DFT results

Crystal	Space group	Case	Theory	Remark	Formation energy per atom [eV per atom]
strontium aluminum niobate	P4/mmm	-	MACE-MPA-0 (machine-learned potential)	-	-3.06
tetragonal perovskite SRO	I4/mcm	-	SevenNet-0 (machine-learned potential)	-	-1.80
iron(II) chloride	-	isolated sheet	WC	doubtful: it includes the strain energy of another functional's geometry	-0.75
manganese gallium oxide (Mn2Ga2O5)	Ima2	-	PBE+U	-	-2.07
lead zirconium hafnium oxide (Pb2ZrHfO6)	P4/mmm	-	GGA-PBE	-	-2.45
yttrium platinum tin phosphide (YPt2SnP)	P4/nmm	-	GGA-PBE	-	-0.84
Ag5CuIn2 intermetallic	Pmm2	-	PET-MAD-S 1.6 (machine-learned potential)	-	-0.01
C1 Mo3 N3 Ti1	P3m1	-	DFT-LDA	-	-1.17